DFT results

We ran r²SCAN molecular dynamics on the recoil ejection of F from the surface of initially bare MgO(100), then modified (O replaced by 2 F: 0.7 per nm²) (kick along the outward normal to the F atom, which has 5 F-Mg bonds to the surface and lies 1.86 Å below the highest atom, 1.41 nm² cell at 0 K, one trajectory after a recoil of 15.3 eV) and found that its kinetic energy of the F along the normal (at 4.37 fs) is 14.19 eV, its kinetic energy of the F along the normal (at 9.06 fs) is 11.25 eV, its kinetic energy of the F along the normal (at 13.37 fs) is 8.80 eV, its kinetic energy of the F along the normal (at 19.73 fs) is 6.93 eV, its kinetic energy of the F along the normal (at 25.43 fs) is 5.78 eV and its kinetic energy of the F along the normal (at 32.48 fs) is 4.68 eV.